Simulation summary

BEEF-vdW run on BaMg4GeSi2 in P4/mmm finished: formation energy = -0.32 eV per atom
r2SCAN meta-GGA run on RhFeZr2 in Cmmm, orthorhombic finished: density of states within about 0.2 eV of the Fermi level = 0.598 states/eV per atom, spin polarisation near the Fermi level = 25.59 %, largest spin moment on one atom = 1.813 μB